pair of neutral Ta and Au atoms in vacuum, lowest-lying electronic state obtained
functional: scalar-relativistic r2SCAN
highest occupied molecular orbital (HOMO) energy at r = 0.45 Å: -3.74 eV
highest occupied molecular orbital (HOMO) energy at r = 0.5 Å: -3.50 eV
highest occupied molecular orbital (HOMO) energy at r = 0.6 Å: -3.75 eV
highest occupied molecular orbital (HOMO) energy at r = 0.7 Å: -4.03 eV
highest occupied molecular orbital (HOMO) energy at r = 0.8 Å: -4.61 eV
highest occupied molecular orbital (HOMO) energy at r = 0.9 Å: -4.60 eV

interstitial H atom in the vicinity of the a-HfO2/a-In2O3 interface, d = 3.0 Å from interface 2 into a-HfO2, bonding: 1 O (q = +1), 3 Hf (q = -1)
functional: DFT-HSE06
remark: one site in one model; one charge is only metastable; not converged with the cell's size; this method missed its lab check; includes rebonding
offset ΔQ of the potential energy minima in the configuration coordinate diagram, +1/-1: 23.6 amu^½ Å